Calculated properties

We ran r2SCAN+rVV10 on tetragonal (P42/nmc) HfO2 with La on 12.5% of the cation sites and F on 6.25% of the anion sites (stress-free, one quasi-random Hf28La4O60F4 cell) (remark: the tetragonal cell is distorted, and is tetragonal only on average) and found that its Born effective charge Z* of La (average) is 4.19 e, its Born effective charge Z* of Hf (average) is 5.20 e, its Born effective charge Z* of O (average) is -2.60 e and its Born effective charge Z* of F (average) is -1.55 e.